DFT results

CdZn3Se4 (I-42m) | r²SCAN | magnetic moment per atom 0.00 μB per atom
barium diazenide (#15) | r2SCAN+rVV10 | largest atomic magnetic moment 0.21 μ_B | saturation magnetization 0.00 T | absolute spin polarisation at the Fermi level 0.00 % | energy advantage of parallel spin alignment over the best alternative arrangement -24 meV per magnetic atom
Ag3AsSe4(211) (#121) | r²SCAN | surface energy σ 0.27 J/m²
Ba3V2S8 (R-3m) | r2SCAN+rVV10 | bulk modulus B0 45 GPa
CaRu2As2 (I4/mmm) | r²SCAN | magnetic moment per atom 0.00 μB per atom
Ni2Sr2Si (#166) | r2SCAN+rVV10 | calculated band gap Eg 0.00 eV
Ir2SbO6 (#12) | r2SCAN+rVV10 | average volume per atom 10.8 A^3/atom
HgMg7Ag16O32 (#82), without spin polarization | r²SCAN | average volume per atom 11.6 A^3/atom
Mn5Mg4Te3O18(11-1) (#15) | r2SCAN+U | surface energy σ 1.05 J/m²
ZnAg2SiTe4 (#82) | r²SCAN | average volume per atom 29.9 A^3/atom
sillenite bismuth silicon oxide | HSE06 | calculated band gap Eg 3.61 eV; vs expt.: band gap 3.25 eV (298 K)
Zn5Zr3 (#123) | r2SCAN+rVV10 | average volume per atom 17.0 A^3/atom
Zn3Te2Se (#9), copper interstitial (Cu_i) | r2SCAN+rVV10 | change in total magnetization of the cell upon insertion of one Cu atom 0.00 μ_B
Bi2AsS2 (#12) | vdW-DF3-opt2 | density ρ 7.21 g cm⁻³ | signed distance to the hull of all other phases (positive above) 23 meV per atom
ordered Mg0.2Hg0.8Te (#82) | HSE06+D3 | formation energy from the elements -0.34 eV/atom
In2ZnAg2S5 (#20) | r2SCAN+rVV10 | density ρ 4.81 g cm⁻³ | signed distance to the hull of all other phases (positive above) 13 meV per atom | E_coh per atom 3.49 eV/atom